crystal & space group & case & functional & remark & result & measured \\
\hline
MgLu3Rh3Zn2 intermetallic & Amm2, orthorhombic & - & PBEsol & - & volume 18.1 Å³ per atom & - \\
AcOH (110) surface & F-43m, cubic & film thickness 8.3 Å & PBEsol & - & ionization energy 4.10 eV & - \\
potassium sodium chromium fluoride K2NaCrF6 & Fm-3m, cubic & (110) facet, film thickness 8.8 Å & HSE06 & - & electron affinity 1.92 eV & - \\
cesium yttrium manganese bromide CsYMnBr6 & P312, trigonal & (11-20) facet, film thickness 10.5 Å & r²SCAN & - & magnetic moment 0.56 μB per atom & - \\
MgSc2Ni intermetallic & P4/mmm, tetragonal & - & PET-OMat-S (machine-learned potential) & - & elastic constant C44 45.26 GPa; Poisson's ratio (Hill average) 0.281; longitudinal speed of sound in a polycrystal 5.358 km/s; transverse speed of sound in a polycrystal 2.958 km/s; elastic Debye temperature 362.9 K & - \\
calcium magnesium mercury arsenide Ca3MgHg4As4 & P1, triclinic & - & MACE-MPA-0 (machine-learned potential) & - & volume 25.9 Å³ per atom & - \\
Ag5Al & Cmmm & (010) surface, 12.1 Å film & r2SCAN+D4 & - & work function 4.14 eV & - \\
aragonite CaCO3 & Pnma & (001) surface, 4.0 Å film & HISS & - & calculated band gap 6.28 eV & - \\
YbAuIn intermetallic & P-62m, hexagonal & (10-10) facet, film thickness 13.5 Å & PBEsol & - & calculated band gap 0.00 eV & - \\
manganese iron germanide Mn3Fe3Ge2 & P-6m2, hexagonal & - & r²SCAN & - & lattice constant a 5.319 Å; lattice constant c 4.261 Å & - \\
W2FeB2 & P4/mbm & Cu substituting for Fe, 1 in 6 & r²SCAN & - & density of states within about 0.4 eV of the Fermi level 0.414 states/eV per atom; spin polarisation near the Fermi level -3.19 %; net spin moment of the cell 10.91 μB; largest spin moment on one atom 2.137 μB & - \\
epsilon-FeSi (001) surface & P2_13, cubic & film thickness 6.6 Å & PBEsol & - & magnetic moment 0.33 μB per atom & - \\
AlB2-type HfB2 & P6/mmm & Br substituting for B, 1 in 16 & LDA & doubtful: it includes the strain energy of another functional's geometry & substitution energy 9.69 eV & - \\
lithium manganese oxide LiMnO4 & Cmcm, orthorhombic & Mn-site Cr (Cr_Mn), 16.7% Cr doping & r²SCAN & - & net spin moment of the cell 1 μB; largest spin moment on one atom 0.464 μB & - \\
ruthenium niobium oxide RuNbO4 & R-3m, rhombohedral & neutral Nb vacancy (V_Nb), 24-site supercell & r²SCAN & - & density of states within about 0.4 eV of the Fermi level 0.163 states/eV per atom & - \\
aluminum boride AlB2 & P6/mmm, hexagonal & - & r²SCAN & - & lattice constant a 2.994 Å; lattice constant c 3.268 Å & a = 3.005, c = 3.25 Å (hexagonal) \\